RPBE predicts that CoSi2 (Fm-3m) (fluorite-type structure, under a constant hydrostatic pressure of 4 GPa, in shear on (001) along [110], other stresses relaxed, stress and strain counted from the hydrostatic state) (remark: past the first instability in r2SCAN) has a true shear stress (at 42% shear strain) of 22.4 GPa.
DFT-r2SCAN gives C in an interstitial position (C_i) in baddeleyite-type HfO2 (charge +1, C1 symmetry, atom: the defect's C, with 2 O and 2 Hf as neighbours) an on-site force constant (stiffest axis, with all other atoms held) of 34.3 eV/Å², an on-site force constant (middle axis, with all other atoms held) of 23.5 eV/Å² and an on-site force constant (softest axis, with all other atoms held) of 8.45 eV/Å².
HSE06 on r2SCAN geometries predicts that a Zn atom (bonded to 4 O; to 5 O without the defect; 2.56 Å from the defect) at an O vacancy holding one H (charge +1; as H on metal; the missing O was bonded to 2 In, 1 Ga and 1 Zn; nearest metals In at 2.1 Å, In at 2.2 Å, Ga at 2.2 Å, Zn at 2.6 Å and Zn at 3.6 Å) in amorphous In-Ga-Zn oxide (In:Ga:Zn = 1:3:2) (remark: such values missed their lab check; a learned potential made the glass) has a quadrupole coupling C_Q of ⁶⁷Zn of 18.0 MHz.
RPBE-D3//r2SCAN+rVV10 gives Ti(OMe)4 adsorbed on bare α-Al2O3(0001) (molecular adsorption, coverage 0.73 nm⁻²) (remark: not checked against measurements; counts from the monomer, though the vapour can be largely dimers) an adsorption energy (negative if bound) of -4.60 eV.
HSE06 on r2SCAN+rVV10 geometries gives tetragonal (P42/nmc) HfO2 with Mg on 3.12% of the cation sites and compensating vacancies on 1.56% of the O sites (clamped to the polar phase's (111) plane at -3% biaxial strain, in its own lowest orientation, one quasi-random Hf31MgO63 cell) (remark: not checked against measurements; the tetragonal cell is distorted, and is tetragonal only on average) a highest filled level relative to the polar Pca21 film's (aligned at the anions) of -0.08 eV and a lowest empty level relative to the polar Pca21 film's (aligned at the anions) of -0.11 eV.
DFT-r2SCAN gives an In atom (bonded to 6 O; 3.82 Å from the defect) at interstitial H (charge -1; as H on metal; nearest metals In at 1.8 Å, In at 2.1 Å, Zn at 2.2 Å, Zn at 2.8 Å and Ga at 3.0 Å) in In-Ga-Zn oxide (amorphous, 4:1:1 metal atomic ratio) (remark: such values missed their lab check, which had only other elements; a learned potential made the glass; the structure isn't a minimum in HSE06; usually not the lowest form at this charge) a quadrupole coupling C_Q of ¹¹⁵In of -237 MHz and a field-gradient asymmetry η of 0.88.
PBEsol + Boltzmann transport gives NiAs-type CuSn (P63/mmc) (remark: the same calculation in r2SCAN missed its lab check) a phonon-limited resistivity at 373 K (along a) of 6.27 μΩ cm, a phonon-limited resistivity at 373 K (along c) of 8.40 μΩ cm and a phonon-limited resistivity at 373 K (averaged over directions) of 6.85 μΩ cm.
r2SCAN+rVV10 predicts that a GaN(10-10) slab with 9.1 HF per nm² adsorbed on its originally bare surface (in-plane supercell area: 0.99 nm2) (remark: a rebuilt layer, which a real surface needn't reach; from a provisional projection) has a mean H-N ICOHP (added H bonded to 1 N) of -8.69 eV and a mean H-N bond order ICOBI (added H bonded to 1 N) of 0.80.
rev-vdW-DF2//r2SCAN+rVV10 predicts that TaCl5 adsorption on the bare alpha-quartz SiO2(0001) slab capped by siloxane bridges (molecular adsorption, coverage 0.70 nm⁻²) (remark: not checked against measurements) has an adsorption energy (negative if bound) of -0.35 eV.
PBE0-D3(BJ)/SMD//B3LYP-D4 predicts that the aqueous cleavage of the Si-O bond of Si(OH)3-OH by HF with H3PO4 (extra explicit H2O: 3, etchant: 1 mol/L, preassociated, mechanism: associative) (remark: this method missed its lab check; the change with temperature is unreliable) has a log10 of the Eyring rate per bond in s⁻¹ (80 °C, 1 mol/L of preassociated etchant) of 2.5 and a log10 of the Eyring rate per bond in s⁻¹ (160 °C, 1 mol/L of preassociated etchant) of 2.5.
ωB97M-V//PBE0-D3(BJ) predicts that the gas-phase reaction Nb(NEt2)5 → Nb(NEt2)4 + NEt2 (remark: not checked against measurements) has a bond dissociation enthalpy at 298 K of 188.7 kJ/mol, a Gibbs energy of reaction at 298 K and 1 bar of 112 kJ/mol, a Gibbs energy of reaction at 500 K and 1 bar of 63 kJ/mol and a Gibbs energy of reaction at 700 K and 1 bar of 16 kJ/mol.
PBEsol + Boltzmann transport with a constant mean free path predicts that Ba3Al2Ge2 (Immm) (r2SCAN structure, axes a < b < c) (remark: the same calculation in r2SCAN missed its lab check; so anisotropic that a polycrystal's value can lie far from the mean) has an apparent carrier density from the size of the mean Hall coefficient at 295 K of 0.588 ×10²² cm⁻³ and a Hall mobility at 295 K per nm of mean free path of 2.53 cm²/(V s).
ωB97M-V/SMD//B3LYP-D4 with no outer waters gives [VOF4(H2O)]⁻ in aqueous solution (distorted octahedron, spin multiplicity 1) an intrinsic atomic orbital charge on V of 1.63 e, a mean intrinsic atomic orbital charge per F ligand of -0.56 e, an intrinsic atomic orbital charge on the oxo ligand of -0.43 e, an intrinsic atomic orbital charge on the water ligand of 0.06 e and an intrinsic atomic orbital charge on the most positive H of 0.418 e.
r2SCAN with semicore states gives an O atom (bonded to 2 In and 2 Zn at 1.98 to 2.19 Å) in amorphous In-Zn oxide (In:Zn = 1:5) (defect-free, quenched sample 2) (remark: such values missed their lab check; a learned potential made the glass) a quadrupole coupling C_Q of ¹⁷O of -2.35 MHz.
DFT-r2SCAN gives polar orthorhombic (Pca21) ZrO2 ((001) film at -2% biaxial strain, single domain, axis 1 the long one and 3 along the polarization as counted from fluorite) (remark: not checked against measurements) a piezoelectric constant e33 of -0.76 C/m², a piezoelectric constant e31 of -1.02 C/m², a piezoelectric constant e32 of -1.93 C/m², a piezoelectric constant e15 of -0.09 C/m² and a piezoelectric constant e24 of 0.85 C/m².
r2SCAN+rVV10 predicts that the reaction HfCp2Cl2 → C10H9Cl2Hf* + H* (by C-H scission; HfCp2Cl2 = dichlorobis(cyclopentadienyl)hafnium) at a full inhibitor layer of acetylacetone (enol) (bound by Hacac → C5H7O2* + ½ H2; 2.5 per nm²), less one molecule per cell, on clean Ru(0001) surface (1.57 nm² periodic slab model) has a reacting C-H distance at the transition state of 1.54 Å, a reacting H-Ru distance at the transition state of 1.66 Å and a reacting C-Ru distance at the transition state of 2.12 Å.
r2SCAN+rVV10//rev-vdW-DF2 predicts that HCl* → Cl* + H* on Cl-precovered Mo(110) (8.9 Cl atoms/nm²) (periodic surface cell of 1.12 square nanometres) (remark: the same calculation in rev-vdW-DF2 missed its lab check on clean surfaces' barriers; the barrier may be too high, as the path starts above the reactants' lowest state; the layer rearranges into a higher form than its reference, and a lower one may exist) has an activation barrier from the adsorbed reactant of 0.67 eV and an energy of the transition state relative to the gas-phase reactant of 0.45 eV.
rev-vdW-DF2 gives Sn(NMe2)4 adsorbed on bare RuAl(110) (coverage 1.00 per nm², intact) (remark: partly dissociated, with a bond stretched by over 18%; at best metastable, as a reacted form is lower in r2SCAN+rVV10) a shortest bond from adsorbate N to surface Ru of 2.13 Å.
LAK on r2SCAN geometries predicts that an O atom (bonded to 1 In, 1 Ga and 1 Zn at 1.84 to 2.12 Å) in In-Ga-Zn oxide (amorphous, 5:1:3 metal atomic ratio) (defect-free, melt-quenched sample 2) (remark: such values missed their lab check; a learned potential made the glass) has a quadrupole coupling C_Q of ¹⁷O of 4.62 MHz.
rev-vdW-DF2//r2SCAN+rVV10 predicts that the reaction HF(g) → F(surface) + 1/2 H2(g) on initially bare Al(100), after adsorbing 25.1 F per nm² (1.27 nm² cell) (remark: r2SCAN+rVV10 missed its lab check; a rebuilt layer, which a real surface needn't reach) has a mean reaction energy (from zero up to this coverage) of -2.02 eV.
DFT-r2SCAN predicts that an H atom (neighbours Zn at 1.69 Å (which has 4 O); nearest O at 2.30 and 2.34 Å) with the most spin in its sphere at interstitial H (charge 0; as H on metal; nearest metals Zn at 1.7 Å, Zn at 2.6 Å, Ga at 2.9 Å, Ga at 3.2 Å and Zn at 3.3 Å) in amorphous In-Ga-Zn oxide (In:Ga:Zn = 1:2:1) (remark: a learned potential made the glass; the structure isn't a minimum in HSE06; this form is never the stable one in HSE06) has an isotropic ¹H hyperfine coupling of 951 MHz, a principal ¹H hyperfine value (smallest in size) of 946 MHz, a principal ¹H hyperfine value (middle in size) of 952 MHz and a principal ¹H hyperfine value (largest in size) of 955 MHz.
PBE0-D3(BJ)//ωB97X-D3(BJ) gives the gas-phase dissociative ionization e⁻ + SnF3(OH) → SnF3 + OH⁺ + 2 e⁻ (remark: not checked against measurements) a thermochemical threshold energy at 0 K of 16.43 eV.
BEEF-vdW on rev-vdW-DF2 geometries predicts that an ordered monolayer of the silanetriol C8H20O3Si (O-H* + R-Si(OH)3 → O-Si(OH)2R* + H2O, R = octyl) on 4H-SiC(0001), with one OH on each top Si atom (4.88 molecules per nm², 2 per cell) (remark: this kind of calculation missed its lab check; on the hexagonally stacked one of this polytype's two terraces; such changes were mostly too negative; the silanes aren't cross-linked) has a change in work function on coating (the step in the vacuum level, with no band bending) of 0.31 eV.
DFT-r2SCAN predicts that missing O atom with 2 H atoms added, near the boundary of amorphous Al2O3 on amorphous In3GaZn2O8 (depth in a-In3GaZn2O8 = 0.4 Å, relative to interface 1) (remark: one site in one model; one charge is only metastable; the glass itself may hold the carrier; the same calculation in HSE06 missed its lab check) has a transition level above valence band of amorphous In3GaZn2O8 (+2/0) of 1.90 eV.